Task: estimate the r²SCAN+U result for MnRuF₈ (C222₁).
Answer: calculated least direct gap 1.28 eV

Q: What does r²SCAN+U give for LuFeF₆ (Fm3̄m)?
A: The capacity on filling it with Li is 76 mAh/g and the mean voltage of filling it with Li is 3.14 V.

Q: What does PBE give for Tb2Cu5Zn2 (Cmc21) (no spin)?
A: The shear modulus is 30 GPa and the Young's modulus is 82 GPa.

Task: estimate the r²SCAN+U result for NiScO₃ (R3).
Answer: largest atomic moment 1.57 μB, magnetisation 0.23 T and lead of parallel spins over the best other order 24 meV per magnetic atom

Task: estimate the HSEsol result for KAuSe₂ (P4/mbm).
Answer: calculated band gap 1.6 eV

Q: What does HSE06 give for Tl2Mg(CO3)2 (R-3)?
A: The calculated band gap is 3.6 eV.

Task: estimate the r²SCAN result for LuFeCo (Cmcm).
Answer: volume 15 Å³ per atom

Q: What does r²SCAN+rVV10 give for Cu₃Ni₂S₁₂ (P2/m)?
A: The density is 4.11 g/cm³, the energy above competing phases is 34 meV/atom, the cohesive energy is 3.72 eV/atom and the states at Fermi level is 0.40 per eV per atom.